Simulation summary

crystal & space group & case & functional & remark & result \\
\hline
cubic Nb3Se & Pm-3n, No. 223 & - & DFT-PBEsol & without LO-TO splitting & highest optical phonon frequency at Γ 294 cm-1 \\
monoclinic C8H18As2O4 & C2/m, No. 12 & under 1 GPa & r2SCAN+D3(BJ) & - & average electron effective mass 3.30 mₑ \\
orthorhombic TlNaO & Pmmn, No. 59 & - & AM05 & - & hole effective mass mh* harmonically averaged over directions 0.729 mₑ \\
orthorhombic-I ZrO2 & Pbca & +1.6% biaxial strain in the (001) plane & DFT-r2SCAN & - & longest O–neighbour distance in the first coordination sphere 2.247 Å; perpendicular strain ε⊥ along the (001) normal -1.084 % \\